Calculations on the reaction 2 Ni(CH2CHCH2)Cp(g) + 101/14 Al(CH3)3(g) → Ni2Al3(s) + 2 Al(CH3)2Cp(g) + 31/14 AlCp(g) + 11/14 H2(g) + 88/7 CH4(g) with optB88-vdW//rev-vdW-DF2 (remark: this method missed its lab check, putting depositions too far uphill) yield a ZPE-uncorrected reaction energy (electronic energies only) of -7.70 eV, a Gibbs free energy change at 200 °C for gaseous reactants and products each at 1 bar of -10.66 eV, a Gibbs free energy change at 300 °C for gaseous reactants and products each at 1 bar of -11.26 eV and a Gibbs free energy change at 400 °C for gaseous reactants and products each at 1 bar of -11.83 eV.
With r2SCAN on HSE06 geometries, we obtain for Mg substituting for Ga paired with As substituting for N (Mg_Ga–As_N) in wurtzite GaN (charge 0, spin 1/2, about C3v symmetry, nucleus: N with 4 Ga at 1.94 to 1.96 Å, 3.32 Å from the atom with the most spin, mean of 3 alike) (remark: in a test radical the isotropic part was over 25% off the all-electron value) an isotropic hyperfine parameter A_iso of ¹⁴N of 6.91 MHz and a nitrogen-14 anisotropic hyperfine parameter (A∥ − a)/2 of 2.60 MHz.
With HSE06, we obtain for Cl substituting for O paired with Ca substituting for Al (Cl_O–Ca_Al) in alpha-Al2O3 (charge +2, spin 1, about C1 symmetry, nucleus: Al with 6 O at 1.78 to 2.24 Å, 2.24 Å from the atom with the most spin) (remark: the isotropic part lacks core polarization) a ²⁷Al Fermi contact coupling A_iso of -10.6 MHz and a ²⁷Al dipolar hyperfine coupling b (A_∥ = a_iso + 2b) of 0.22 MHz.
Calculations on Y diffusion by exchange with a vacancy in IrO2 (space group #136) (substituting for Ir, as a complex with a vacant Ir site) with RPBE on r2SCAN geometries (remark: not checked against measurements; a structure wasn't relaxed in its final electronic state) yield a solute–vacancy binding enthalpy at 0 K (positive when the pair is bound) of 0.04 eV.
Calculations on vanadium (V, which isn't a vacancy) on Si's site next to a vacancy of C in 4H-SiC (space group P63mc) (4H polytype, charge +2, spin 1/2, on the hexagonal site of C and the quasi-cubic site of Si, about Cs symmetry, nucleus: Si with 4 C at 1.87 to 1.89 Å, 3.11 Å from the atom with the most spin, mean of 2 alike) with HSE06 (remark: the isotropic part lacks core polarization) yield a ²⁹Si principal hyperfine coupling constant (smallest in magnitude) of -17.3 MHz, a ²⁹Si hyperfine parameter A_2 (principal values ordered by magnitude) of -18.0 MHz and a largest-magnitude principal component of A(²⁹Si) of -21.8 MHz.
With r²SCAN, we obtain for InGaZnO4 (R3m) with V on 11.1% of the Zn sites (1.4×10²¹ cm⁻³) (crystal with Ga and Zn in separate layers, periodic array of neutral dopants, at the undoped r2SCAN lattice, site symmetry m) (remark: not checked against measurements) a supercell magnetic moment per dopant atom of 2.01 μB.
Calculations on Ru substituting for Ga (Ru_Ga) in luzonite-type Ga0.75Al0.25As (atomically ordered alloy) with r²SCAN (remark: this charge state isn't settled) yield a Bader charge of the Ru atom in charge state -1 of 0.11 e.
Calculations on the aqueous oxidation of the Si-Ge bond of Si(GeH3)(SiH3)(OH)-GeH3 (a cluster model of SiGe) by H2O2 (3 further explicit waters, etchant at 1 mol/L, multistep oxidation) with PBE0-D3(BJ)/SMD//B3LYP-D4 (remark: this method missed its lab check; the change with temperature is unreliable; ωB97M-V's barriers for Ge and SiGe are far above those from measured etch rates) yield a lg(k/s⁻¹) per bond from Eyring theory at 80 °C and c(etchant) = 1 mol/L of -1.2.